Q: What does DFT (r2SCAN) give for Ba3Au4Sn4 (Immm)?
A: The mass per unit volume is 8.56 g/cm^3, the E_hull (compound itself excluded from the hull) is 14 meV/atom, the cohesive energy Ec is 3.68 eV per atom and the density of states at the Fermi energy is 0.48 per eV per atom.

Q: What does DFT (r2SCAN) give for tetragonal Ca2Ga7Pd (P-4m2)?
A: The mass per unit volume is 5.80 g/cm^3, the E_hull (compound itself excluded from the hull) is 18 meV/atom, the cohesive energy Ec is 3.33 eV per atom and the density of states at the Fermi energy is 0.29 per eV per atom.

Q: What does r2SCAN+rVV10 give for tetragonal Sb2SrZn (P4/nmm)?
A: The mass per unit volume is 6.00 g/cm^3, the E_hull (compound itself excluded from the hull) is -10 meV/atom, the cohesive energy Ec is 2.99 eV per atom and the density of states at the Fermi energy is 0.13 per eV per atom.

Task: estimate the DFT (r2SCAN) result for AgCuAl2Te4 (I-4).
Answer: mass per unit volume 5.26 g/cm^3, E_hull (compound itself excluded from the hull) 7 meV/atom and cohesive energy Ec 3.30 eV per atom

Q: What does r2SCAN+D4 give for rhombohedral H2I2Th (R-3m)?
A: The mass per unit volume is 6.63 g/cm^3 and the E_hull (compound itself excluded from the hull) is 11 meV/atom.

Task: estimate the DFT (r2SCAN) result for Sc5MgIn3 (P63/mcm).
Answer: mass per unit volume 4.81 g/cm^3, E_hull (compound itself excluded from the hull) -14 meV/atom, cohesive energy Ec 3.69 eV per atom and density of states at the Fermi energy 0.49 per eV per atom

Q: What does r2SCAN+U give for cubic BaNiO6SrW (F-43m)?
A: The mass per unit volume is 7.32 g/cm^3 and the E_hull (compound itself excluded from the hull) is 11 meV/atom.

Task: estimate the DFT (r2SCAN) result for tetragonal AuBa2O4Sc (P4/mmm).
Answer: mass per unit volume 6.79 g/cm^3, E_hull (compound itself excluded from the hull) -41 meV/atom and cohesive energy Ec 5.61 eV per atom

Task: estimate the DFT (r2SCAN) result for monoclinic Ir3Ni7 (C2/m).
Answer: mass per unit volume 13.83 g/cm^3, E_hull (compound itself excluded from the hull) 50 meV/atom, cohesive energy Ec 5.36 eV per atom and density of states at the Fermi energy 1.22 per eV per atom

Task: estimate the DFT (PBEsol) result for orthorhombic ordered In0.5GaAl0.5O3 (Pna21).
Answer: mass per unit volume 5.81 g/cm^3 and E_hull (compound itself excluded from the hull) 34 meV/atom

Q: What does r2SCAN+D4 give for triclinic Cl13F7Sb4 (P1)?
A: The mass per unit volume is 2.90 g/cm^3 and the E_hull (compound itself excluded from the hull) is 7 meV/atom.

Q: What does DFT (r2SCAN) give for tetragonal SeSnY2 (I41/amd)?
A: The mass per unit volume is 5.70 g/cm^3, the E_hull (compound itself excluded from the hull) is -5 meV/atom, the cohesive energy Ec is 4.98 eV per atom and the density of states at the Fermi energy is 0.16 per eV per atom.

Q: What does DFT (r2SCAN) give for monoclinic Cs2F7Re (C2/c)?
A: The mass per unit volume is 5.24 g/cm^3, the E_hull (compound itself excluded from the hull) is 4 meV/atom and the cohesive energy Ec is 4.23 eV per atom.

Task: estimate the DFT (r2SCAN) result for cryptomelane KMn6O12 (I4/m).
Answer: mass per unit volume 4.53 g/cm^3, E_hull (compound itself excluded from the hull) -9 meV/atom and cohesive energy Ec 4.95 eV per atom

Task: estimate the r2SCAN+rVV10 result for monoclinic CaGe4O9 (C2).
Answer: mass per unit volume 4.69 g/cm^3, E_hull (compound itself excluded from the hull) 48 meV/atom and cohesive energy Ec 5.26 eV per atom
In the lab, CaGe4O9 (hexagonal) shows a density of 4.61 g/cm³.

Q: What does DFT (r2SCAN) give for rhombohedral CuGePSe (R3m)?
A: The mass per unit volume is 5.02 g/cm^3, the E_hull (compound itself excluded from the hull) is 23 meV/atom, the cohesive energy Ec is 3.62 eV per atom and the density of states at the Fermi energy is 0.12 per eV per atom.